Calculated properties

compound; symmetry; theory; result
tetragonal TaTiSb; I4/mmm, No. 139; r²SCAN; ρλ product along the least favorable axis 54.3 ×10⁻¹⁶ Ω m²
BaSn(AsO4)2; P-3; r²SCAN; "average atomic basin volume of barium from Bader analysis 25.2 Å³; average atomic basin volume of tin from Bader analysis 9.6 Å³; average atomic basin volume of arsenic from Bader analysis 7.8 Å³; average atomic basin volume of oxygen from Bader analysis 15.8 Å³"